{"formula": "Ca5Cr3O12", "sg": "Pnma", "xc": "r²SCAN+U", "Ca 3d contribution to N(E_F) in states per eV per Ca atom": 0.031, "Cr 3d contribution to N(E_F) in states per eV per Cr atom": 0.93, "O 2p contribution to N(E_F) in states per eV per O atom": 0.18}
{"formula": "DyRh4B4", "sg": "P42/nmc", "xc": "r2SCAN meta-GGA", "Dy 5d contribution to N(E_F) in states per eV per Dy atom": 0.57, "Rh 4d contribution to N(E_F) in states per eV per Rh atom": 0.56, "B 2p contribution to N(E_F) in states per eV per B atom": 0.27}
{"formula": "Ag2InGa6", "sg": "C2/m", "xc": "r2SCAN meta-GGA", "Ag 4d contribution to N(E_F) in states per eV per Ag atom": 0.065, "In 5s contribution to N(E_F) in states per eV per In atom": 0.083, "In 5p contribution to N(E_F) in states per eV per In atom": 0.25, "Ga 4s contribution to N(E_F) in states per eV per Ga atom": 0.066, "Ga 4p contribution to N(E_F) in states per eV per Ga atom": 0.32}
{"formula": "La2IrSn3", "sg": "Cm", "xc": "r2SCAN meta-GGA", "La 5d contribution to N(E_F) in states per eV per La atom": 0.91, "La 4f contribution to N(E_F) in states per eV per La atom": 0.11, "Ir 5d contribution to N(E_F) in states per eV per Ir atom": 0.47, "Sn 5s contribution to N(E_F) in states per eV per Sn atom": 0.052, "Sn 5p contribution to N(E_F) in states per eV per Sn atom": 0.44}
{"formula": "Zr2WB6", "sg": "P6/mmm", "xc": "r2SCAN meta-GGA", "Zr 4d contribution to N(E_F) in states per eV per Zr atom": 0.42, "W 5d contribution to N(E_F) in states per eV per W atom": 0.90, "B 2p contribution to N(E_F) in states per eV per B atom": 0.091}
{"formula": "Bi3In3S8", "sg": "R-3m", "xc": "r²SCAN+rVV10", "Bi 6s contribution to N(E_F) in states per eV per Bi atom": 0.005, "Bi 6p contribution to N(E_F) in states per eV per Bi atom": 0.17, "In 5s contribution to N(E_F) in states per eV per In atom": 0.33, "In 5p contribution to N(E_F) in states per eV per In atom": 0.096, "S 3p contribution to N(E_F) in states per eV per S atom": 0.10}
{"formula": "LuThPd2", "sg": "Amm2", "xc": "r2SCAN meta-GGA", "Lu 5d contribution to N(E_F) in states per eV per Lu atom": 0.75, "Lu 4f contribution to N(E_F) in states per eV per Lu atom": 0.001, "Th 6d contribution to N(E_F) in states per eV per Th atom": 1.07, "Th 5f contribution to N(E_F) in states per eV per Th atom": 0.34, "Pd 4d contribution to N(E_F) in states per eV per Pd atom": 0.11}
{"formula": "VNiSb2", "sg": "Pnma", "xc": "r2SCAN meta-GGA", "V 3d contribution to N(E_F) in states per eV per V atom": 0.83, "Ni 3d contribution to N(E_F) in states per eV per Ni atom": 0.34, "Sb 5s contribution to N(E_F) in states per eV per Sb atom": 0.031, "Sb 5p contribution to N(E_F) in states per eV per Sb atom": 0.21}